At the r2SCAN + SOC + Boltzmann transport level, Li2AuIn [F-43m] (remark: the same calculation in r2SCAN missed its lab check) shows an electron mean free path at 295 K, as ρλ over the phonon-limited resistivity of 10.7 nm and a current-weighted electron mean free path at 295 K of 11.0 nm.
According to PBEsol + Boltzmann transport, B2 IrAl [Pm-3m] (remark: the same calculation in r2SCAN missed its lab check) has an electron mean free path at 295 K, as ρλ over the phonon-limited resistivity of 70.7 nm and a current-weighted electron mean free path at 295 K of 117 nm.
According to r2SCAN + SOC + Boltzmann transport, body-centered tetragonal In has an electron mean free path at 295 K, as ρλ over the phonon-limited resistivity (along a) of 7.46 nm, an electron mean free path at 295 K, as ρλ over the phonon-limited resistivity (along c) of 6.48 nm, a current-weighted electron mean free path at 295 K (along a) of 7.57 nm and a current-weighted electron mean free path at 295 K (along c) of 7.18 nm.
According to RPBE + Boltzmann transport, Cu3Au-type PdCu3 (remark: the same calculation in r2SCAN missed its lab check) has an electron mean free path at 295 K, as ρλ over the phonon-limited resistivity of 26.1 nm and a current-weighted electron mean free path at 295 K of 28.7 nm.
At the PBEsol + Boltzmann transport level, NiAs-type CuSn [P63/mmc] (remark: the same calculation in r2SCAN missed its lab check) shows an electron mean free path at 295 K, as ρλ over the phonon-limited resistivity (along a) of 17.3 nm, an electron mean free path at 295 K, as ρλ over the phonon-limited resistivity (along c) of 15.3 nm, a current-weighted electron mean free path at 295 K (along a) of 17.8 nm and a current-weighted electron mean free path at 295 K (along c) of 16.8 nm.
According to PBEsol + Boltzmann transport, Ca2MgPd2 [Immm] (remark: the same calculation in r2SCAN missed its lab check) has an electron mean free path at 295 K, as ρλ over the phonon-limited resistivity (along a) of 22.2 nm, an electron mean free path at 295 K, as ρλ over the phonon-limited resistivity (along b) of 20.4 nm, an electron mean free path at 295 K, as ρλ over the phonon-limited resistivity (along c) of 21.0 nm, a current-weighted electron mean free path at 295 K (along a) of 22.9 nm, a current-weighted electron mean free path at 295 K (along b) of 21.6 nm and a current-weighted electron mean free path at 295 K (along c) of 23.1 nm.
At the r2SCAN + SOC + Boltzmann transport level, ZrSi2-type LuGe2 (remark: the same calculation in r2SCAN missed its lab check) shows an electron mean free path at 295 K, as ρλ over the phonon-limited resistivity (along a) of 5.43 nm, an electron mean free path at 295 K, as ρλ over the phonon-limited resistivity (along b) of 4.91 nm, an electron mean free path at 295 K, as ρλ over the phonon-limited resistivity (along c) of 5.70 nm, a current-weighted electron mean free path at 295 K (along a) of 5.80 nm, a current-weighted electron mean free path at 295 K (along b) of 5.33 nm and a current-weighted electron mean free path at 295 K (along c) of 6.02 nm.
According to r2SCAN + Boltzmann transport, Ti2SnC MAX phase (remark: this method missed its lab check) has an electron mean free path at 295 K, as ρλ over the phonon-limited resistivity (along a) of 9.50 nm, an electron mean free path at 295 K, as ρλ over the phonon-limited resistivity (along c) of 9.91 nm, a current-weighted electron mean free path at 295 K (along a) of 10.1 nm and a current-weighted electron mean free path at 295 K (along c) of 10.3 nm.
At the r2SCAN + Boltzmann transport level, D022 VNi3 [I4/mmm] (remark: this method missed its lab check) shows an electron mean free path at 295 K, as ρλ over the phonon-limited resistivity (along a) of 9.04 nm, an electron mean free path at 295 K, as ρλ over the phonon-limited resistivity (along c) of 8.97 nm, a current-weighted electron mean free path at 295 K (along a) of 9.97 nm and a current-weighted electron mean free path at 295 K (along c) of 9.92 nm.
At the RPBE + Boltzmann transport level, L12 Pt3Ag [Pm-3m] (remark: the same calculation in r2SCAN missed its lab check) shows an electron mean free path at 295 K, as ρλ over the phonon-limited resistivity of 7.15 nm and a current-weighted electron mean free path at 295 K of 9.67 nm.